The (101) surface of LaNbO4 (space group I41/a) (4.9 Å film) was studied in DFT-PBEsol, where its electron affinity χ equals 2.54 eV.